vacancy-ordered double perovskite Rb2TiCl6(111) slab in Fm-3m, 5.9 Å slab; PBE; γ_surf: 0.06 J/m²
sellaite (MgF2), (001)-oriented surface, 10.8 Å slab; PBEsol (remark: doubtful: it includes the strain energy of another functional's geometry); γ_surf: 1.04 J/m²
GaSb(110) slab in P4/mmm, 8.7 Å slab; PBE; γ_surf: 0.33 J/m²
β-Ga2O3(100) slab in C2/m, 17.9 Å slab; SevenNet-0 (machine-learned potential); γ_surf: 0.46 J/m²
AlBAsSb in R3m, (11-20) surface, 5.8 Å film; revPBE (remark: doubtful: it includes the strain energy of another functional's geometry); γ_surf: 0.69 J/m²
TaN(10-10) slab in P6_3/mmc, 5.1 Å slab; PET-OMAD-S (machine-learned potential); γ_surf: 2.03 J/m²
alpha-Ti2O3(0001) slab, 4.6 Å slab; PBEsol; γ_surf: 1.29 J/m²
SrPtSi(001) slab in P2_13, 9.8 Å slab; PBE; γ_surf: 1.13 J/m²
Na2Li4InSb in R-3m, (10-10) surface, 5.6 Å film; PBEsol; γ_surf: 0.52 J/m²
NaBa3N in P63/mmc, (11-20) surface, 12.5 Å film; r²SCAN+D3(BJ) (remark: doubtful: it includes the strain energy of another functional's geometry); γ_surf: 0.34 J/m²
YRu2P2(100) slab in I4/mmm, 6.0 Å slab; r²SCAN+SOC (remark: doubtful: it includes the strain energy of another functional's geometry); γ_surf: 2.02 J/m²
AgBiS2(11-20) slab in R-3m, 8.3 Å slab; PBE (remark: doubtful: it includes the strain energy of another functional's geometry); γ_surf: 0.25 J/m²
GaAl2SbAs2(100) slab in I-4m2, 8.4 Å slab; r²SCAN; γ_surf: 0.69 J/m²
costibite CoSbS(100) slab in Pmn2_1, 5.4 Å slab; SevenNet-l3i5 (machine-learned potential); γ_surf: 0.78 J/m²
Li2TaNbO6(11-20) slab in R-3, 7.7 Å slab; PBE (remark: doubtful: it includes the strain energy of another functional's geometry); γ_surf: 1.05 J/m²
thenardite (Na2SO4), (010)-oriented surface, 4.9 Å slab; PBEsol; γ_surf: 0.29 J/m²